Computed values

According to DFT-r2SCAN, an H atom (neighbours Ga at 1.53 Å (which has 3 O); nearest O at 2.73 and 2.89 Å; H at 2.00 Å) at an O vacancy holding two H (charge 0; as two H on metals; the missing O was bonded to 1 In, 1 Ga and 1 Zn; nearest metals Ga at 2.0 Å, Zn at 2.2 Å, In at 2.2 Å, Ga at 3.0 Å and Zn at 3.7 Å) in low-density amorphous InGaZnO4 (4.75 g/cm³) (remark: such values missed their lab check, which had only other elements; a learned potential made the glass) has a NQCC C_Q for ²H of 0.083 MHz and an asymmetry parameter of the nuclear quadrupole interaction of 0.02.